Simulation summary

compound & symmetry & method & volume [Å³/atom] \\
\hline
SnGeSeS & Pmn2$_1$ & rev-vdW-DF2 & 24.0 \\
Mg$_6$LuKSe$_4$S$_4$ & P$\bar{3}$m1 & r2SCAN & 24.8 \\